Computed values

1. SnSiO4 in P2: r2SCAN formation energy per atom -2.20 eV/atom